amorphous In-Ga-O with In:Ga = 2:1, O atom (bonded to 3 In and 1 Ga at 1.97 to 2.23 Å), melt-quench model no. 8, without defects | r2SCAN meta-GGA (remark: such values missed their lab check; a learned potential made the glass) | ¹⁷O quadrupolar coupling constant C_Q: 1.62 MHz | η (EFG): 0.61
amorphous Ga-Zn oxide (Ga:Zn = 1:2), O atom (bonded to 1 Ga and 2 Zn at 1.85 to 1.94 Å), defect-free, quenched sample 7 | HSE06 on r2SCAN geometries (remark: such values missed their lab check; a learned potential made the glass) | ¹⁷O quadrupolar coupling constant C_Q: 5.45 MHz